Simulation summary

* BrCsI2Sn in Pmmm: PET-MAD-S 1.6 (machine-learned potential) bulk modulus 17 GPa
* gallium hafnium zirconium nitride (GaHfZr2N4) in P2/m: PBEsol bulk modulus 247 GPa
* cesium erbium cadmium selenide (CsErCdSe3) in Cmcm: PET-OMat-S (machine-learned potential) bulk modulus 22 GPa
* SrNiF6 in R-3: PBEsol bulk modulus 26 GPa
* Pt-Cu-Al compound PtCuAl3 in Imm2: PET-OMat-S (machine-learned potential) bulk modulus 122 GPa
* rubidium osmium oxide (Rb4OsO4) in C2/m: MACE-MPA-0+D3(BJ) (machine-learned potential) bulk modulus 31 GPa
* Au6Si in P4/mmm: HSE06 bulk modulus 137 GPa
* CuFeO6Sb2 in R3: PET-OMat-S (machine-learned potential) bulk modulus 59 GPa
* LiVRuSi in F-43m: SG4 bulk modulus 194 GPa
* HfS3SeSn in Pm: vdW-DF2 (remark: doubtful: this method may have relaxed the cell to another structure than the given one) bulk modulus 22 GPa
* Hf-Ni-Ga compound HfNiGa2 in Cmcm: SevenNet-0 (machine-learned potential) bulk modulus 135 GPa
* yttrium silver silicide (Y2Ag5Si2) in P4/mmm, on the lattice of Y2Pd5Si2: SevenNet-l3i5 (machine-learned potential) bulk modulus 130 GPa